First-principles data

r²SCAN predicts that K1 O8 W2 Y1 [No. 15] has an effective mass of electrons at an angle of 4° to [101̄] of 2.4 m₀, an effective mass of electrons at an angle of 21° to [101] of 3.7 m₀ and an electron effective mass along b of 21 m₀.
r²SCAN gives TmHfF7 [P21] an electron effective mass along b of 1.6 m₀, an electron effective mass along [100] of 1.8 m₀ and a m_e* (⊥ ab) of 29 m₀.
r2SCAN+U gives ordered Sr₀.₇₅Ca₀.₂₅VO₃ [No. 8] an electron effective mass along [100] of 0.80 m₀ and a m_e* (⊥ ab) of 18 m₀.
r²SCAN predicts that Ac1 Cu1 O4 Sr1 [No. 63] has an electron effective mass along [100] of 1.5 m₀, an electron effective mass along b of 1.9 m₀ and an effective electron mass in the c direction of 3.4 m₀.
r2SCAN+U gives Mg5 O6 V1 [No. 12] an effective electron mass at 34° to the c direction of 0.38 m₀, a m_e* (34° from a*) of 0.38 m₀ and an electron effective mass along b of 0.38 m₀.
r2SCAN+rVV10 gives Ra2IBrF2 [P4mm] a m_n* parallel to the (001) plane of 0.39 m₀ and an effective electron mass in the c direction of 0.98 m₀.
r²SCAN gives Al2 O5 Si1 [No. 6] an effective mass m_n* for electrons 2° away from the a axis of 0.46 m₀ and a m_e* perpendicular to that axis of 0.45 m₀.
r2SCAN+rVV10 predicts that Ac3 Pa1 Rb3 Se8 [No. 166] has a m_n* parallel to the (001) plane of 4.9 m₀ and an effective electron mass in the c direction of 22 m₀.
r2SCAN+U predicts that purpurite (MnPO₄) has an electron effective mass along b of 0.75 m₀ and an electron effective mass along [100] of 2.4 m₀.
r2SCAN+U gives Co1 Mn2 O24 P6 Ti3 [No. 1] an effective mass of electrons at an angle of 2° to [111] of 23 m₀.
r2SCAN+U gives F6 Ni1 Ti1 [No. 148] a m_n* parallel to the (001) plane of 30 m₀ and an effective electron mass in the c direction of 38 m₀.
r2SCAN+U+rVV10 predicts that Ni5(TeO3)4Br2 [C2/c] has an electron effective mass along b of 5.7 m₀.
r2SCAN+rVV10 predicts that C22H18O8Zn [C2] has an electron effective mass along b of 1.5 m₀ and an effective mass of electrons at an angle of 21° to [101̄] of 18 m₀.
r2SCAN+U+rVV10 predicts that PbHgMnCl6 [P-31c] has a m_n* parallel to the (001) plane of 1.8 m₀ and an effective electron mass in the c direction of 1.6 m₀.
r2SCAN+U predicts that Cs2 Ir1 Ni1 O6 [No. 164] has a m_n* parallel to the (001) plane of 11 m₀.
r2SCAN+rVV10 gives C₁₆H₁₆CdO₁₀S [No. 5] an electron effective mass along b of 7.0 m₀, an electron effective mass at 15° from the normal to the ab plane of 16 m₀ and an effective mass m_n* for electrons 15° away from the a axis of 26 m₀.